First-principles data

Ba<sub>2</sub>SrTi<sub>3</sub>O<sub>9</sub> (Amm2, orthorhombic), (001) plane strained biaxially by +0.8% / rigid-ion Morse (force field) (remark: doubtful) / E<sub>strained</sub> − E<sub>unstrained</sub>: 1.721 meV atom⁻¹ / mean in-plane normal stress in the tension-positive convention: 2.701 GPa
antiperovskite Ca<sub>3</sub>PbO (Pm-3m, cubic), +2% [110] uniaxial strain / MACE-MPA-0 (machine-learned potential) / E<sub>strained</sub> − E<sub>unstrained</sub>: 2.804 meV atom⁻¹ / uniaxial stress (+ tensile, − compressive): 1.863 GPa
FeB-type TiSi (Pnma), +2% biaxial strain in the (001) plane / PET-OMat-S (machine-learned potential) / E<sub>strained</sub> − E<sub>unstrained</sub>: 11.01 meV atom⁻¹ / mean in-plane normal stress in the tension-positive convention: 5.700 GPa
Ba<sub>4</sub>Ti<sub>3</sub>O<sub>10</sub> (Cmce, orthorhombic), +2.4% [010] uniaxial strain / PBEsol / E<sub>strained</sub> − E<sub>unstrained</sub>: 4.451 meV atom⁻¹ / uniaxial stress (+ tensile, − compressive): 4.489 GPa
AlIn2GaO6 (R3), -4.5% biaxial strain in the (0001) plane, other dimensions held / MACE-MPA-0 (machine-learned potential) / E<sub>strained</sub> − E<sub>unstrained</sub>: 74.40 meV atom⁻¹ / mean in-plane normal stress in the tension-positive convention: -26.24 GPa
Pt<sub>5</sub>TlSi (P4/mmm, tetragonal), (001) plane strained biaxially by +2.25%, remaining dimensions unchanged / SevenNet-0 (machine-learned potential) / E<sub>strained</sub> − E<sub>unstrained</sub>: 19.25 meV atom⁻¹ / mean in-plane normal stress in the tension-positive convention: 7.714 GPa
ordered Ga<sub>0.25</sub>Al<sub>0.75</sub>N (Pm, monoclinic), (001) plane strained biaxially by +2.25%, remaining dimensions unchanged / SevenNet-0 (machine-learned potential) / E<sub>strained</sub> − E<sub>unstrained</sub>: 14.67 meV atom⁻¹ / mean in-plane normal stress in the tension-positive convention: 9.230 GPa
Ge<sub>2</sub>Ga<sub>2</sub>Te<sub>5</sub> (P-3m1, trigonal), (0001) plane strained biaxially by +3%, remaining dimensions unchanged / rev-vdW-DF2 (remark: doubtful) / E<sub>strained</sub> − E<sub>unstrained</sub>: 13.93 meV atom⁻¹
ScAl<sub>3</sub>O<sub>6</sub> (Cm, monoclinic), (100) plane strained biaxially by +1% / CHGNet 0.3.0+D3(BJ) (machine-learned potential) / E<sub>strained</sub> − E<sub>unstrained</sub>: 1.738 meV atom⁻¹ / mean in-plane normal stress in the tension-positive convention: 2.820 GPa
MoP2 (Cmc21), +1.5% shear strain between [100] and [010] / PET-MAD-S 1.6 (machine-learned potential) / E<sub>strained</sub> − E<sub>unstrained</sub>: 1.077 meV atom⁻¹ / shearing stress: 1.574 GPa
V2SiN2S2 (P-6m2), -2.4% biaxial strain in the (0001) plane / PBEsol / E<sub>strained</sub> − E<sub>unstrained</sub>: 22.88 meV atom⁻¹ / mean in-plane normal stress in the tension-positive convention: -14.06 GPa
Pb<sub>2</sub>ZrSnO<sub>6</sub> (Amm2, orthorhombic), (100) plane strained biaxially by -3% / PBEsol / E<sub>strained</sub> − E<sub>unstrained</sub>: 24.68 meV atom⁻¹ / mean in-plane normal stress in the tension-positive convention: -9.697 GPa
GST124 (GeSb<sub>2</sub>Te<sub>4</sub>) (R-3m, rhombohedral), +1% [1-100] uniaxial strain / PBEsol / E<sub>strained</sub> − E<sub>unstrained</sub>: 0.271 meV atom⁻¹ / uniaxial stress (+ tensile, − compressive): 0.276 GPa
CsLaS<sub>2</sub> (R-3m, rhombohedral), (0001) plane strained biaxially by +3%, remaining dimensions unchanged / PBEsol / E<sub>strained</sub> − E<sub>unstrained</sub>: 16.31 meV atom⁻¹ / mean in-plane normal stress in the tension-positive convention: 2.627 GPa
wurtzite InAs (P63mc), +0.75% shear strain between [1-100] and [11-20] / r2SCAN / E<sub>strained</sub> − E<sub>unstrained</sub>: 0.144 meV atom⁻¹ / shearing stress: 0.213 GPa
RhCu (P-6m2, hexagonal), (0001) plane strained biaxially by +2%, remaining dimensions unchanged / CHGNet 0.3.0 (machine-learned potential) / E<sub>strained</sub> − E<sub>unstrained</sub>: 13.93 meV atom⁻¹ / mean in-plane normal stress in the tension-positive convention: 7.966 GPa
Pb<sub>3</sub>SnSTe<sub>3</sub> (P4/mmm, tetragonal), (001) plane strained biaxially by +1% / SevenNet-l3i5 (machine-learned potential) / E<sub>strained</sub> − E<sub>unstrained</sub>: 2.057 meV atom⁻¹ / mean in-plane normal stress in the tension-positive convention: 0.981 GPa
ordered W<sub>0.5</sub>Mo<sub>0.5</sub>O<sub>3</sub> (P4cc, tetragonal), +0.75% [001] uniaxial strain / SevenNet-0 (machine-learned potential) / E<sub>strained</sub> − E<sub>unstrained</sub>: 0.342 meV atom⁻¹ / uniaxial stress (+ tensile, − compressive): 0.993 GPa
MnFe5Ni6 (P4/mmm), -2% biaxial strain in the (001) plane / PBEsol (remark: doubtful) / E<sub>strained</sub> − E<sub>unstrained</sub>: 9.524 meV atom⁻¹
pyrochlore Bi<sub>2</sub>Os<sub>2</sub>O<sub>7</sub>, (001) plane strained biaxially by +0.75% / PBEsol / E<sub>strained</sub> − E<sub>unstrained</sub>: 1.182 meV atom⁻¹ / mean in-plane normal stress in the tension-positive convention: 2.281 GPa
ordered Zr<sub>0.5</sub>Ti<sub>0.5</sub>Cl<sub>4</sub> (P2, monoclinic), (001) plane strained biaxially by +1.5% / LDA / E<sub>strained</sub> − E<sub>unstrained</sub>: 0.500 meV atom⁻¹ / mean in-plane normal stress in the tension-positive convention: 0.648 GPa
CsKMoF<sub>6</sub> (F-43m, cubic), +2.4% axial strain along [111] at fixed cross-section / PET-OMat-S (machine-learned potential) / E<sub>strained</sub> − E<sub>unstrained</sub>: -0.774 meV atom⁻¹ / uniaxial stress (+ tensile, − compressive): -0.138 GPa
MgZn4O5 (R-3m), -1.5% biaxial strain in the (0001) plane / rigid-ion Morse (force field) / E<sub>strained</sub> − E<sub>unstrained</sub>: 5.111 meV atom⁻¹ / mean in-plane normal stress in the tension-positive convention: -6.155 GPa
In3Ga3NAs5 (Pm), -1.6% uniaxial strain along [001] / LDA / E<sub>strained</sub> − E<sub>unstrained</sub>: 2.250 meV atom⁻¹ / uniaxial stress (+ tensile, − compressive): -1.994 GPa